Simulation summary

crystal & system & theory & remark & initial-state Zn 1s core-level shift (CLS) from the mean Zn binding energy in the defect-free film [eV] & initial-state Zn 1s core-level binding energy shift relative to the same atom in the defect-free structure [eV] \\
\hline
amorphous InGaZnO4 & Zn atom (bonded to 5 O; 3.94 Å from the defect) at an O vacancy holding one H (charge -1; as H on metal; the missing O was bonded to 3 In and 1 Ga; nearest metals In at 2.1 Å, In at 2.3 Å, Ga at 2.4 Å, In at 2.6 Å and Ga at 3.7 Å) & r2SCAN & not checked against measurements; a learned potential made the glass; metals trap two of the electrons, and in HSE06 such forms are almost never as stable as charge +1; without the cell's charged background, about 0.2 eV higher per unit of positive charge; with the core hole its sign may differ & -0.21 & -0.38 \\